{"formula": "Cd4Hg2S3Se3", "sg": "P3m1", "xc": "TASK", "conduction-band effective mass [m_0]": 0.12}
{"formula": "Sn9CuAg2", "sg": "C2/m", "case": "with the lattice vectors of Ag2CuIn9", "xc": "HISS+SOC", "density of electronic states g(E) within roughly 0.4 eV on either side of the Fermi level [states/eV per atom]": 0.337}